Calculated properties

* Ga$_2$B$_3$N$_5$ (space group Cm, #8), -1.5% (010) biaxial strain: evGW0@PBEsol calculated bandgap 4.40 eV
* O$_2$BrF (space group Cc, #9), at a pressure of 2 GPa: r²SCAN+D3(BJ) calculated lowest direct band-gap energy E$_{dir}$ 2.781 eV
* BaLa2MgS5 (space group I4/mcm): PET-OMat-S (machine-learned potential) (remark: without LO-TO splitting) highest phonon wavenumber at q = 0 (without LO–TO splitting) 427 cm⁻¹
* TaPd$_2$In (space group P4/mmm, #123): HSE06 hybrid DFT wavenumber of the lowest-lying optical phonon at the Brillouin zone centre (negative if imaginary) 71.94 cm⁻¹
* Sr$_2$CuPd$_3$P$_4$ (space group P$\bar{4}$m2, #115): AM05 DOS within ~0.2 eV of E$_F$ 0.374 states/eV per atom
* Pt$_5$Zn$_3$ (space group Pbam, #55), constrained to the Pt$_5$Al$_3$ lattice: HSE06 hybrid DFT DOS within ~0.4 eV of E$_F$ 0.383 states/eV per atom
* Y2CoNi4Sn3 (space group P-4m2): r2SCAN meta-GGA DOS within ~0.2 eV of E$_F$ 0.685 states/eV per atom, DOS spin polarization near E$_F$ -12.49 %, highest spin moment of any atom 2.005 μB
* Hf$_3$ZrO$_2$ (space group C2/m, #12): DFT (PBEsol) mean atomic volume 15.1 Å³/atom